Calculated properties

Cu in an interstitial position in tetragonal O2Zr (at the chemical potential limit most favorable to the defect) was studied in r2SCAN with HSE06 band edges (remark: further charges may be stable), where its E_form at the VBM (q = +3) equals -3.66 eV, its E_form at the VBM (q = +2) equals -2.21 eV, its E_form at the VBM (q = +1) equals 0.03 eV, its E_form at the VBM (q = 0) equals 5.43 eV and its E_form at the VBM (q = -1) equals 10.07 eV. Within r²SCAN, the hexagonal Laves phase Fe2Ta(10-10) surface (Ta2Fe termination above 2 Fe) is found to have an outward relaxation of surface Ta atoms relative to the slab center of -0.20 Å and an outward relaxation of surface Fe atoms relative to the slab center of 0.09 Å. Substitutional P on the S site in beta-HgS was studied in r2SCAN+rVV10 with HSE06 band edges (remark: further charges may be stable), where its N_unpaired (q = +2) equals 1, its N_unpaired (q = +1) equals 0.00 and its N_unpaired (q = -1) equals 0.00. Substitutional Ga on the Hf site paired with substitutional Sc on the Hf site in monoclinic ordered Hf0.5Zr0.5O2 (Pc) (alloy in an ordered configuration) was studied in r²SCAN (remark: the host may rearrange around Ga_Hf–Sc_Hf(0)), where its association energy (positive means attraction) for Ga_Hf^× + Sc_Hf^× ⇌ (Ga_Hf–Sc_Hf)^× equals 0.47 eV. Substitutional C paired with the vacancy in diamond-cubic Ge was studied in r²SCAN (remark: at or just beyond a band edge in HSE06), where its (-4/-3) charge transition level above the VBM equals 0.62 eV. the orthorhombic PrRe4Si2(110) surface (Cmmm) (Si termination above Re) was studied in r²SCAN, where its scalar surface stress ½ Tr f (positive if tensile) equals 1.3 N/m. Within r2SCAN+rVV10 with HSE06 band edges, Te on Zn's site in MgZnTe2 (I-42d) is found to have a (+1/+2) charge transition level above the VBM of 0.27 eV, a (+1/+2) charge transition level below the CBM of 2.52 eV, a (0/+1) charge transition level above the VBM of 0.68 eV, a (0/+1) charge transition level below the CBM of 2.11 eV, a (-1/0) charge transition level above the VBM of 1.64 eV and a (-1/0) charge transition level below the CBM of 1.15 eV. the monoclinic Ga2MgS4(010) surface (C2/c) (Ga2MgS4 termination above 2 S, from the bulk band edges) was studied in r²SCAN, where its conduction band minimum below the vacuum level equals 3.55 eV. the hexagonal SnTbZn(10-10) surface (P6_3/mmc) (0.5 Tb (out of 2 Tb) termination above Zn (out of ZnSn), Sn (out of ZnSn), 1.5 Tb (out of 2 Tb) and ZnSn) was studied in r²SCAN, where its surface energy γ equals 1.43 J/m2. Substitutional Tb on the Ba site in trigonal BaO9Si4 (P321) was studied in r2SCAN with HSE06 band edges, where its 0–0 transition energy for hole capture starting from charge state 0 equals 4.68 eV, its reorganisation energy λ for hole capture by a centre of charge 0 equals 0.84 eV, its mean phonon energy E_ph for capture of a hole by the 0 charge state equals 70 meV, its classical barrier height E_b for nonradiative h⁺ capture at q = 0 equals 4.42 eV, its vertical emission energy for radiative hole capture by the 0 state equals 3.84 eV and its full width at half maximum of the emission band at 300 K for hole capture at charge 0 equals 0.61 eV. Within r2SCAN with HSE06 band edges, a vacancy on the S sublattice in monoclinic Cu2In2SSe3 (C2) (at the chemical potential limit most favorable to the defect) (remark: further charges may be stable) is found to have a formation energy ΔE_f with the Fermi level at the center of the bandgap of 1.22 eV. Substitutional F on the Te site in NaCl-type BaTe (at the chemical potential limit most favorable to the defect) was studied in r2SCAN+rVV10 with HSE06 band edges, where its E_form at the VBM (q = +1) equals -0.99 eV and its E_form at the VBM (q = 0) equals 1.27 eV. Within r2SCAN with HSE06 band edges, Zr on Y's site in YMo2SbO9 (C2/c) (site 4e at 0 0.67 0.25) (remark: further charges may be stable) is found to have a N_unpaired (q = +1) of 0.00 and a N_unpaired (q = 0) of 1. Within r2SCAN with HSE06 band edges, Mg on Er's site in Er3CuSnS7 (P63) (remark: further charges may be stable) is found to have a number of unpaired electrons outside 4f shells in charge state 0 of 1 and a number of unpaired electrons outside 4f shells in charge state -1 of 0.00. the trigonal La2O2Se(01-11) surface (P-3m1) (O termination above La) was studied in r²SCAN, where its outward relaxation of surface O atoms relative to the slab center equals -0.28 Å. Substitutional Ga on the Si site paired with substitutional vanadium on the Si site in 4H-CSi was studied in r²SCAN, where its association energy (positive means attraction) for Ga_Si′ + V_Si^• ⇌ (Ga_Si–V_Si)^× equals 0.62 eV, its association energy (positive means attraction) for Ga_Si′ + V_Si^× ⇌ (Ga_Si–V_Si)′ equals 0.14 eV and its association energy (positive means attraction) for Ga_Si′ + V_Si′ ⇌ (Ga_Si–V_Si)′′ equals -0.47 eV.